Computed values

HSE06 gives ZrTiMoO6 in Pc, monoclinic a computed band-gap energy of 1.34 eV. HSE06 predicts that Tl2BiAuBr6 in P1 has a computed band-gap energy of 3.11 eV. HSE06 predicts that GeSbF5 in P1, triclinic has a computed band-gap energy of 5.62 eV. HSE06 predicts that YH3 in Fm-3m has a computed band-gap energy of 0.00 eV. Measurements on YH3 (hexagonal, P-3c1) find a band gap of 2.6 eV. HSE06 gives Ni5CoSe8 in F-43m a computed band-gap energy of 0.00 eV. HSE06 gives CaTiTeO6 in P-31c, trigonal a computed band-gap energy of 4.42 eV. r2SCAN gives La3Au4Sn2 in C2/m, monoclinic a computed band-gap energy of 0.00 eV. HSE06 gives TmCuGe in P63/mmc (remark: 4f levels left out) a computed band-gap energy of 0.00 eV.